Simulation summary

SrTiO3–BaTiO3 perovskite superlattice with (001) orientation, 1 and 1 cation planes in turn, stress-free, space group Cm, pseudocubic axes a ≤ b, single domain at 0 K and fixed strain by r²SCAN+rVV10 with PBEsol's Born charges and ε∞ (remark: this method missed its lab check; functionals disagree over twofold along one direction; the cell is polar, so this may be a frozen ferroelectric's response; omits the quantum motion that keeps real SrTiO3 non-polar) → lowest principal static permittivity 60.3, middle principal static permittivity 126, highest principal static permittivity 134
LaScO3 in its perovskite form, (111) epilayer, in-plane strain +2%, space group P21/c, pseudocubic a ≤ b ≤ c, monodomain, strain clamped, T = 0 K by r²SCAN+rVV10 with PBEsol's Born charges and ε∞ (remark: not checked against measurements) → lowest principal static permittivity 30.2, middle principal static permittivity 30.9, highest principal static permittivity 34.9
perovskite-type SrTiO3 co-doped on the Ti sublattice with 1 Mg and 1 W per 4 formula units, lowest arrangement found, stress-free, space group P-1, pseudocubic axes a ≤ b ≤ c, single domain at 0 K and fixed strain by DFT (LDA) (remark: the same calculation in r2SCAN+rVV10 missed its lab check; functionals disagree over twofold along one direction; omits the quantum motion that keeps real SrTiO3 non-polar) → lowest principal static permittivity 76.8, middle principal static permittivity 107, highest principal static permittivity 110
perovskite-type SrTiO3 co-doped on the Sr sublattice with 1 La and 1 Li per 4 formula units, clamped single-domain crystal at 0 K, lowest-energy atomic arrangement found, optimized at zero stress, space group Cm, referred to pseudocubic axes a ≤ b ≤ c by r²SCAN+rVV10 with PBEsol's Born charges and ε∞ (remark: this method missed its lab check; the cell is polar, so this may be a frozen ferroelectric's response; omits the quantum motion that keeps real SrTiO3 non-polar) → lowest principal static permittivity 33.9, middle principal static permittivity 57.1, highest principal static permittivity 80.2
perovskite LaAlO3, (111) film at +2% biaxial strain, space group R-3c, pseudocubic axes a ≤ b ≤ c, single domain at 0 K and fixed strain by DFT (LDA) (remark: not checked against measurements) → lowest principal static permittivity 26.5, middle principal static permittivity 26.5, highest principal static permittivity 27.8
perovskite BaTiO3 with 7 Ca for Ba in 8 formula units, one quasi-random cell, stress-free, space group Pm, pseudocubic axes a ≤ b ≤ c, single domain at 0 K and fixed strain by r²SCAN+rVV10 with PBEsol's Born charges and ε∞ (remark: this method missed its lab check; a very soft mode makes the permittivity uncertain along one axis; the cell is polar, so this may be a frozen ferroelectric's response) → lowest principal static permittivity 43.5, middle principal static permittivity 101, highest principal static permittivity 219
rock-salt MgO with 1 Be for Mg in 16 formula units, (111) film clamped to the lattice of NbN, space group Cm, pseudocubic axes a ≤ b ≤ c, single domain at 0 K and fixed strain by DFT-PBEsol (remark: the same calculation in r2SCAN+rVV10 missed its lab check; r2SCAN+rVV10 misses the rise in permittivity seen in real (Be,Mg)O films) → lowest principal static permittivity 12.3, middle principal static permittivity 12.9, highest principal static permittivity 13.2
Ruddlesden-Popper Sr3Ti2O7 with 2 La for Sr and 2 Na for Sr in 2 formula units, lowest arrangement found, stress-free, space group Cc, the ideal Ruddlesden-Popper cell's axes a ≤ b, single domain at 0 K and fixed strain by r²SCAN+rVV10 with PBEsol's Born charges and ε∞ (remark: this method missed its lab check; the cell is polar, so this may be a frozen ferroelectric's response) → lowest principal static permittivity 17.0, middle principal static permittivity 66.7, highest principal static permittivity 75.4